First-principles data

When the initial uptake of bis(ethylcyclopentadienyl)ruthenium after the inhibitor trimethoxy(phenyl)silane (100 Pa; a full layer wherever it stays) on bare TiN(100) versus methylated amorphous SiO2 (a model of SiOCH), with 2.8 Si-CH3 and 1.4 OH per nm² (precursor gas at 10 Pa) is calculated with transition-state theory on rev-vdW-DF2//r2SCAN+rVV10 (no better than guessing on published processes) (remark: this method missed its lab check on sticking probabilities; first steps on ideal surfaces, not a film's selectivity; one patch of a glass that a learned potential made; the limits are for a further step that takes 1 s or no time; the slab may have a lower form; this approach missed its lab check on selectivity; uptake on SiOCH may be too high; uptake on TiN(100) may be too low), the lower limit of log10(uptake rate on TiN(100) / uptake rate on SiOCH) at 250 °C is 9.2, the lower limit of log10(uptake rate on TiN(100) / uptake rate on SiOCH) at 350 °C is 7.1, the log10 of the TiN(100)/SiOCH uptake rate ratio, upper limit, at 250 °C is 12.3 and the log10 of the TiN(100)/SiOCH uptake rate ratio, upper limit, at 350 °C is 9.7.